formula & functional & result \\
\hline
In0.375Ga0.625N/In0.125Ga0.875N on In0.375Ga0.625N(10−10) & HSE06+SOC & conduction band discontinuity ΔE$_{c}$ (positive if higher in In$_{0.125}$Ga$_{0.875}$N) 0.402 eV; theoretical band gap E$_{g}$ of In$_{0.375}$Ga$_{0.625}$N 1.88 eV; theoretical band gap E$_{g}$ of In$_{0.125}$Ga$_{0.875}$N 2.26 eV \\
tetragonal SrHCl (001) covered by cubic NaF (100) & r2SCAN+rVV10 with HSE06 band edges & valence band discontinuity ΔE$_{v}$ (positive if higher in NaF) -2.32 eV; conduction band discontinuity ΔE$_{c}$ (positive if higher in NaF) 1.48 eV \\